Calculated properties

When the dissociation of adsorbed Hf(NH3)I into adsorbed Hf(NH3) and I on the Hf/N-terminated HfN(100) surface is calculated with harmonic transition-state theory on rev-vdW-DF2 (remark: this method missed its lab check on barriers), the log10(k_f/s⁻¹) at 200 °C is 7.0, the log10(k_f/s⁻¹) at 300 °C is 8.2 and the log10(k_f/s⁻¹) at 400 °C is 9.0.
We ran harmonic transition-state theory on rev-vdW-DF2 on the reaction Al(N(CH3)2)Cl2* → AlCl2* + N(CH3)2* on Al/Cu-terminated η2-CuAl(001) (axes b < c < a) (remark: this method missed its lab check on barriers) and found that its log10(k_f/s⁻¹) at 200 °C is 1.6, its log10(k_f/s⁻¹) at 300 °C is 3.7, its log10(k_f/s⁻¹) at 400 °C is 5.3, its log10(k_rev/s⁻¹) at 300 °C, per site at unit coverages is 8.8 and its log10 of the reaction probability per incident gas molecule at 300 °C is 0.0.
We ran harmonic transition-state theory on RPBE//rev-vdW-DF2 on I transfer from adsorbed MoO2I2 to the Mo/Si-terminated tetragonal MoSi2(110) surface to give MoO2I* and I* (remark: it probably has a faster way to split) and found that its log10(k_f/s⁻¹) at 200 °C is 11.1, its log10(k_f/s⁻¹) at 300 °C is 11.3, its log10(k_f/s⁻¹) at 400 °C is 11.4, its log10(k_rev/s⁻¹) at 300 °C, per site at unit coverages is 10.5 and its log10 of the reaction probability per incident gas molecule at 300 °C is 0.0.
We ran harmonic transition-state theory on r2SCAN+rVV10//rev-vdW-DF2 on the reaction Ir(C2H4)2(Cp)* → Ir(C2H4)(Cp)* + C2H4* on Ir(111) precovered with 5.6 CO per nm² (1.61 nm² cell) (remark: the same calculation in rev-vdW-DF2 missed its lab check on clean surfaces' barriers; DFT didn't follow the whole path; may be too fast, as any rise to the separated fragments isn't counted) and found that its log10(k_f/s⁻¹) at 200 °C is -1.0, its log10(k_f/s⁻¹) at 300 °C is 1.2, its log10(k_f/s⁻¹) at 400 °C is 2.8 and its log10 of the unblocked reaction probability per gas-surface encounter at 300 °C (no blocking by the layer) is -6.6.
We ran harmonic transition-state theory on rev-vdW-DF2 on the reaction Ta(NH3)Cp(CO)3* → TaCp(CO)3* + NH3* on N-terminated ε-TaN(10-11) (remark: this method missed its lab check on barriers) and found that its log10(k_f/s⁻¹) at 200 °C is 10.5, its log10(k_f/s⁻¹) at 300 °C is 11.3, its log10(k_f/s⁻¹) at 400 °C is 11.9 and its log10(k_rev/s⁻¹) at 300 °C, per site at unit coverages is -3.2.
When N(CH3)2 ligand loss, Mo((CH3)3CN)2(N(CH3)2)2(ads) → Mo((CH3)3CN)2(N(CH3)2)(ads) + N(CH3)2(ads), on Mo(110) with 14.3 Zn atoms/nm² preadsorbed (in-plane cell area 1.75 nm²) is calculated with harmonic transition-state theory on r2SCAN+rVV10//rev-vdW-DF2 (remark: the same calculation in rev-vdW-DF2 missed its lab check on clean surfaces' barriers; DFT didn't follow the whole path; may be too fast, as any rise to the separated fragments isn't counted), the log10(k_f/s⁻¹) at 200 °C is 5.7, the log10(k_f/s⁻¹) at 300 °C is 7.1, the log10(k_f/s⁻¹) at 400 °C is 8.1 and the log10 of the reaction probability per incident gas molecule at 300 °C is -0.8.
When HCOOH* decomposition to CHOH* and O* on the (0001) face of ruthenium carrying 2.5 acetylacetonate groups per square nanometer (1.59 nm² cell, acac: acetylacetonate) is calculated with harmonic transition-state theory on RPBE//rev-vdW-DF2 (remark: the reactant is unbound in this method, so this means little), the log10(k_f/s⁻¹) at 200 °C is 7.6, the log10(k_f/s⁻¹) at 300 °C is 8.6 and the log10(k_f/s⁻¹) at 400 °C is 9.2.
When the reaction CH3OH* → CH3* + OH* on Rh(211) precovered with 1.7 hfac per nm² (1.78 nm² cell, hfac: hexafluoroacetylacetonate) is calculated with harmonic transition-state theory on rev-vdW-DF2 (remark: this method missed its lab check on clean surfaces' barriers; the layer has a lower arrangement that the search missed; the search may have missed a lower arrangement of the layer), the log10(k_f/s⁻¹) at 200 °C is -1.4, the log10(k_f/s⁻¹) at 300 °C is 1.2, the log10(k_f/s⁻¹) at 400 °C is 3.1 and the log10(k_rev/s⁻¹) at 300 °C, per site at unit coverages is -5.1.
When SiH2I2(a) → SiHI2(a) + H(a) on Si-terminated NbSi2(10-12) predosed to a coverage of 16.3 F atoms/nm² (in-plane cell area 1.53 nm²) is calculated with harmonic transition-state theory on RPBE//rev-vdW-DF2 (remark: the surface itself rearranges; it may split as it lands; the layer has a lower arrangement that the search missed; the layer rearranges into a higher form than its reference, and a lower one may exist; may include a further rebuilding of the surface; only an estimate, as no saddle converged; the reactant is unbound in this method, so this means little), the log10(k_f/s⁻¹) at 200 °C is -14.9, the log10(k_f/s⁻¹) at 300 °C is -10.1 and the log10(k_f/s⁻¹) at 400 °C is -6.7.
We ran harmonic transition-state theory on r2SCAN+rVV10//rev-vdW-DF2 on the reaction Co(CO)3(NO)* → Co(CO)2(NO)* + CO* on Co/Si-terminated CoSi(100) precovered with 5.1 CH3 per nm² (in-plane cell area 1.17 nm²) (remark: the same calculation in rev-vdW-DF2 missed its lab check on clean surfaces' barriers; the surface itself rearranges; the layer rearranges into a higher form than its reference, and a lower one may exist; an adsorbed state may be short-lived; the barrier may be too high, as the path starts above the reactants' lowest state; the slab's lower magnetic state isn't used; may be too fast, as any rise to the separated fragments isn't counted) and found that its log10(k_f/s⁻¹) at 200 °C is 0.3, its log10(k_f/s⁻¹) at 300 °C is 2.4 and its log10(k_f/s⁻¹) at 400 °C is 3.9.
When the reaction Ti(C6H6)2* → Ti(cyclo[CCHCHCHCHCH])(C6H6)* + H* on Si/Ti-terminated C54-TiSi2(131) (axes a < b < c) is calculated with harmonic transition-state theory on optB88-vdW//rev-vdW-DF2 (remark: the same calculation in rev-vdW-DF2 missed its lab check on barriers; the barrier may be too low, as DFT didn't follow the whole path), the log10(k_f/s⁻¹) at 200 °C is 6.6, the log10(k_f/s⁻¹) at 300 °C is 7.4, the log10(k_f/s⁻¹) at 400 °C is 8.0, the log10(k_rev/s⁻¹) at 300 °C, per site at unit coverages is -6.8 and the log10 of the reaction probability per incident gas molecule at 300 °C is 0.0.
We ran harmonic transition-state theory on optB88-vdW//rev-vdW-DF2 on the elementary step SiHCl3* → SiHCl2* + Cl* on NiSi(111) (Ni/Si termination) precovered with 6.9 Cl nm⁻² (in-plane cell area 1.16 nm²) (remark: the same calculation in rev-vdW-DF2 missed its lab check on clean surfaces' barriers; the layer rearranges into a higher form than its reference, and a lower one may exist) and found that its log10(k_f/s⁻¹) at 200 °C is -10.1, its log10(k_f/s⁻¹) at 300 °C is -6.3, its log10(k_f/s⁻¹) at 400 °C is -3.7, its log10(k_rev/s⁻¹) at 300 °C, per site at unit coverages is -1.4 and its log10 of the unblocked reaction probability per gas-surface encounter at 300 °C (no blocking by the layer) is -18.1.